Calculated properties

Within rVV10, V$_2$Se$_5$ (#11) (remark: without LO-TO splitting) is found to have a highest zone-center phonon frequency of 371 cm-1. Within BEEF-vdW, In$_5$As$_2$Sb$_3$ (#44) ((001) biaxial strain, ε = -4.5%) is found to have an energy relative to the unstrained cell of 26.45 meV/atom and a mean in-plane stress, positive in tension of -2.876 GPa. Ge3C (R-3m) (+0.8% biaxial strain in the (0001) plane) was studied in PBEsol, where its density of states within about 0.2 eV of the Fermi level equals 0.096 states/eV per atom, its energy relative to the unstrained cell equals 1.298 meV/atom and its mean in-plane stress, positive in tension equals 1.584 GPa. Ba$_2$TcH$_7$ (#8) was studied in PET-OMat-S+D3(BJ) (machine-learned potential), where its formation energy equals -0.44 eV/atom. Experimentally, unstrained GaN (wurtzite, P63mc) has a band gap of 3.42 eV. wurtzite GaN (P63mc) (+1% biaxial strain in the (10-10) plane) was studied in PBE0, where its computed smallest direct gap equals 3.742 eV, its energy relative to the unstrained cell equals 2.813 meV/atom and its mean in-plane stress, positive in tension equals 4.012 GPa. Ba$_3$Pb$_2$SnS$_6$ (#5) was studied in r²SCAN, where its lattice constant a equals 7.618 Å, its lattice constant b equals 13.29 Å, its lattice constant c equals 7.569 Å, its density equals 5.219 g/cm³, its mean distance to the nearest neighbour equals 2.888 Å and its β of the conventional cell equals 109.2 °. ZnSiN2 (R3m) (at 10 GPa) was studied in PBEsol on HSE06 bands with spin–orbit coupling (remark: doubtful), where its hole mobility at 300 K (along c) equals 14.77 cm²/(V s). Measurements on GaTe (C2/m) find a band gap of 1.8 eV (layered, 0 K). monoclinic GaTe (#12) was studied in WC, where its computed band gap equals 0.93 eV. CaZn$_4$Se$_4$Te (#44) (+4.5% [100]/[010] shear strain) was studied in HSE06, where its computed band gap equals 1.97 eV. Within PBEsol+SOC, Mg$_2$Y$_3$Ag (#123) is found to have a computed band gap of 0.00 eV. NbAl$_2$ (#10) was studied in r²SCAN, where its density of states within about 0.2 eV of the Fermi level equals 0.456 states/eV per atom, its Drude plasma energy (mean over directions) equals 4.500 eV and its resistivity times mean free path, ρλ (mean over directions) equals 13.94 10⁻¹⁶ Ω m². Within LDA, In$_2$Al$_2$P$_3$As (#115) (same cell size and shape as In$_2$Ga$_2$P$_3$As) (remark: without LO-TO splitting) is found to have a highest zone-center phonon frequency of 424 cm-1. Ir$_3$Ga$_2$Al (#123) was studied in PET-OMAD-S (machine-learned potential), where its formation energy equals -0.57 eV/atom. Within HISS, InGa$_2$P$_2$As (#8) (same cell size and shape as InGa$_2$P$_2$Sb) is found to have a computed band gap of 1.48 eV. Within PET-OMat-S (machine-learned potential), FePdPt$_2$ (#123) (-0.75% [110] uniaxial strain) is found to have an energy relative to the unstrained cell of 0.586 meV/atom and a uniaxial stress, positive in tension of -1.749 GPa. Within PET-OMat-S (machine-learned potential), Ta$_2$ZrSi$_6$ (#21) (remark: without LO-TO splitting) is found to have a highest zone-center phonon frequency of 383 cm-1.